First-principles data

We ran r2SCAN + SOC on Cu2BaS2 in I41/amd, #141 and found that its valence-band spin splitting is 0.00 meV, its linear-in-k valence-band spin-splitting parameter is 0.00 eV Å, its energy separation of the spin-split conduction bands is 0.00 meV and its k-linear conduction-band spin-splitting coefficient is 0.00 eV Å. We ran r2SCAN + SOC on aluminum monotelluride in C2/m, #12 and found that its valence-band spin splitting is 0.00 meV, its linear-in-k valence-band spin-splitting parameter is 0.00 eV Å, its energy separation of the spin-split conduction bands is 0.00 meV and its k-linear conduction-band spin-splitting coefficient is 0.00 eV Å. We ran r2SCAN + SOC on InGa3N4 in P3m1 and found that its valence-band spin splitting is 0.00 meV and its energy separation of the spin-split conduction bands is 0.00 meV. We ran r2SCAN + SOC on ScTl3S3 in P21/m, #11 and found that its valence-band spin splitting is 0.00 meV, its linear-in-k valence-band spin-splitting parameter is 0.00 eV Å, its energy separation of the spin-split conduction bands is 0.00 meV and its k-linear conduction-band spin-splitting coefficient is 0.00 eV Å. We ran r2SCAN + SOC on AlInMgO4 in P4122, #91 and found that its valence-band spin splitting is 1 meV and its energy separation of the spin-split conduction bands is 0.00 meV. We ran r2SCAN + SOC on C36H12F4N4 in P-1, #2 and found that its valence-band spin splitting is 0.00 meV, its linear-in-k valence-band spin-splitting parameter is 0.00 eV Å, its energy separation of the spin-split conduction bands is 0.00 meV and its k-linear conduction-band spin-splitting coefficient is 0.00 eV Å. When Sn2SiS4 in Cm, #8 is calculated with r2SCAN + SOC, the valence-band spin splitting is 0.00 meV, the linear-in-k valence-band spin-splitting parameter is 0.06 eV Å and the energy separation of the spin-split conduction bands is 3 meV. When C10H18 in P21/c, #14 is calculated with r2SCAN + SOC, the valence-band spin splitting is 0.00 meV, the linear-in-k valence-band spin-splitting parameter is 0.00 eV Å, the energy separation of the spin-split conduction bands is 0.00 meV and the k-linear conduction-band spin-splitting coefficient is 0.00 eV Å. When Ca2TeBr2 in P-3m1, #164 is calculated with r2SCAN + SOC, the valence-band spin splitting is 0.00 meV, the linear-in-k valence-band spin-splitting parameter is 0.00 eV Å, the energy separation of the spin-split conduction bands is 0.00 meV and the k-linear conduction-band spin-splitting coefficient is 0.00 eV Å. We ran r2SCAN + SOC on BiSr4NTe in Cmcm, #63 and found that its valence-band spin splitting is 0.00 meV, its linear-in-k valence-band spin-splitting parameter is 0.00 eV Å, its energy separation of the spin-split conduction bands is 0.00 meV and its k-linear conduction-band spin-splitting coefficient is 0.00 eV Å. When Rb2Cs2TeSe in P4mm, #99 is calculated with r2SCAN + SOC, the valence-band spin splitting is 0.00 meV and the energy separation of the spin-split conduction bands is 0.00 meV. When lithium nitride hydride in I41/a, #88 is calculated with r2SCAN + SOC, the valence-band spin splitting is 0.00 meV, the linear-in-k valence-band spin-splitting parameter is 0.00 eV Å, the energy separation of the spin-split conduction bands is 0.00 meV and the k-linear conduction-band spin-splitting coefficient is 0.00 eV Å. We ran r2SCAN + SOC on rubidium fluorosilicate in P63mc, #186 and found that its valence-band spin splitting is 0.00 meV and its energy separation of the spin-split conduction bands is 0.00 meV. We ran r2SCAN + SOC on Sr11Ge4N6 in P4/nbm, #125 and found that its valence-band spin splitting is 0.00 meV, its linear-in-k valence-band spin-splitting parameter is 0.00 eV Å, its energy separation of the spin-split conduction bands is 0.00 meV and its k-linear conduction-band spin-splitting coefficient is 0.00 eV Å. When InZn2CsCl8 in R-3, #148 is calculated with r2SCAN + SOC, the valence-band spin splitting is 0.00 meV, the linear-in-k valence-band spin-splitting parameter is 0.00 eV Å, the energy separation of the spin-split conduction bands is 0.00 meV and the k-linear conduction-band spin-splitting coefficient is 0.00 eV Å. When AgRb2SbS4 in P21/c, #14 is calculated with r2SCAN + SOC, the valence-band spin splitting is 0.00 meV, the linear-in-k valence-band spin-splitting parameter is 0.00 eV Å, the energy separation of the spin-split conduction bands is 0.00 meV and the k-linear conduction-band spin-splitting coefficient is 0.00 eV Å. We ran r2SCAN + SOC on SrAu2S4O16 in C2/c, #15 and found that its valence-band spin splitting is 0.00 meV, its linear-in-k valence-band spin-splitting parameter is 0.00 eV Å, its energy separation of the spin-split conduction bands is 0.00 meV and its k-linear conduction-band spin-splitting coefficient is 0.00 eV Å. We ran r2SCAN + SOC on ZnS2O6·6H2O in P-1, #2 and found that its valence-band spin splitting is 0.00 meV, its linear-in-k valence-band spin-splitting parameter is 0.00 eV Å, its energy separation of the spin-split conduction bands is 0.00 meV and its k-linear conduction-band spin-splitting coefficient is 0.00 eV Å. When MgPa2Ca3P6 in C2/m, #12 is calculated with r2SCAN + SOC, the valence-band spin splitting is 0.00 meV, the linear-in-k valence-band spin-splitting parameter is 0.00 eV Å, the energy separation of the spin-split conduction bands is 0.00 meV and the k-linear conduction-band spin-splitting coefficient is 0.00 eV Å. When LuRa2O3Cl in P4/nmm, #129 is calculated with r2SCAN + SOC, the valence-band spin splitting is 0.00 meV, the linear-in-k valence-band spin-splitting parameter is 0.00 eV Å, the energy separation of the spin-split conduction bands is 0.00 meV and the k-linear conduction-band spin-splitting coefficient is 0.00 eV Å. We ran r2SCAN + SOC on Hg3Te2Cl2 in I213, #199 and found that its valence-band spin splitting is 19 meV, its linear-in-k valence-band spin-splitting parameter is 0.18 eV Å and its energy separation of the spin-split conduction bands is 19 meV. When YBiTe3 in P21/m is calculated with r2SCAN + SOC, the valence-band spin splitting is 0.00 meV, the linear-in-k valence-band spin-splitting parameter is 0.00 eV Å, the energy separation of the spin-split conduction bands is 0.00 meV and the k-linear conduction-band spin-splitting coefficient is 0.00 eV Å. We ran r2SCAN + SOC on Sr2NaCsCl6 in R3, #146 and found that its valence-band spin splitting is 56 meV, its linear-in-k valence-band spin-splitting parameter is 0.26 eV Å and its energy separation of the spin-split conduction bands is 0.00 meV. When C11H10AuCl4N in P-1 is calculated with r2SCAN + SOC, the valence-band spin splitting is 0.00 meV, the linear-in-k valence-band spin-splitting parameter is 0.00 eV Å, the energy separation of the spin-split conduction bands is 0.00 meV and the k-linear conduction-band spin-splitting coefficient is 0.00 eV Å. When K4PdP2O8 in C2/m, #12 is calculated with r2SCAN + SOC, the valence-band spin splitting is 0.00 meV, the linear-in-k valence-band spin-splitting parameter is 0.00 eV Å, the energy separation of the spin-split conduction bands is 0.00 meV and the k-linear conduction-band spin-splitting coefficient is 0.00 eV Å. When C10H10N2O2 in P21/c is calculated with r2SCAN + SOC, the valence-band spin splitting is 0.00 meV, the linear-in-k valence-band spin-splitting parameter is 0.00 eV Å, the energy separation of the spin-split conduction bands is 0.00 meV and the k-linear conduction-band spin-splitting coefficient is 0.00 eV Å. We ran r2SCAN + SOC on Sn2Zn2NaCs3 in Pm, #6 and found that its valence-band spin splitting is 7 meV, its linear-in-k valence-band spin-splitting parameter is 0.07 eV Å and its energy separation of the spin-split conduction bands is 13 meV. We ran r2SCAN + SOC on Bi2SO10Te2 in C2/c, #15 and found that its valence-band spin splitting is 0.00 meV, its linear-in-k valence-band spin-splitting parameter is 0.00 eV Å, its energy separation of the spin-split conduction bands is 0.00 meV and its k-linear conduction-band spin-splitting coefficient is 0.00 eV Å. When Ca3B2N4 in Pnnm is calculated with r2SCAN + SOC, the valence-band spin splitting is 0.00 meV, the linear-in-k valence-band spin-splitting parameter is 0.00 eV Å, the energy separation of the spin-split conduction bands is 0.00 meV and the k-linear conduction-band spin-splitting coefficient is 0.00 eV Å. We ran r2SCAN + SOC on LiAlSiO4·H2O in Pna21, #33 and found that its valence-band spin splitting is 0.00 meV and its energy separation of the spin-split conduction bands is 0.00 meV. When Ti2TeS6 in C2/m is calculated with r2SCAN + SOC, the valence-band spin splitting is 0.00 meV, the linear-in-k valence-band spin-splitting parameter is 0.00 eV Å, the energy separation of the spin-split conduction bands is 0.00 meV and the k-linear conduction-band spin-splitting coefficient is 0.00 eV Å. We ran r2SCAN + SOC on HgLiRbBr4 in P21/m, #11 and found that its valence-band spin splitting is 0.00 meV, its linear-in-k valence-band spin-splitting parameter is 0.00 eV Å, its energy separation of the spin-split conduction bands is 0.00 meV and its k-linear conduction-band spin-splitting coefficient is 0.00 eV Å.